Simulation summary

compound; space group; functional; remark; formation energy from the elements [eV atom⁻¹]
CaS2; Immm; DFT (r2SCAN); -; -1.49
NbHfSi2O7; C2; DFT-LDA; doubtful: it includes the strain energy of another functional's geometry; -2.99